Simulation summary

2H-phase WSe2 (P63/mmc) with 6.25% substitution of Br for Se (dopant density 2.0×10²¹ cm⁻³), bulk layered crystal, periodic array of neutral dopants, at the undoped r2SCAN+rVV10 lattice, no spin-orbit coupling
functional: TASK on r2SCAN+rVV10 geometries
remark: not checked against measurements
E_c(0.25 of K→H) − E_CBM in the undoped host: 0.096 eV
change on doping in the energy of the conduction valley at 0.25 of the way from K to H relative to the band edge: 0.265 eV
E_VBM − E_v(K) in the undoped host: 0.222 eV
Δ depth of the K valence valley below the valence band edge, doped vs. undoped: -0.053 eV